Calculated properties

According to DD-PBE0 on HSE06 geometries, La on Hf's site in monoclinic HfO2 (P21/c) (charge 0, spin 1/2, about C1 symmetry, nucleus: Hf with 7 O at 2.03 to 2.22 Å, 3.12 Å from the atom with the most spin) (remark: the isotropic part lacks core polarization) has an isotropic ¹⁷⁷Hf hyperfine coupling a of -7.14 MHz and an axial ¹⁷⁷Hf hyperfine coupling b (A∥ = a + 2b) of -0.30 MHz.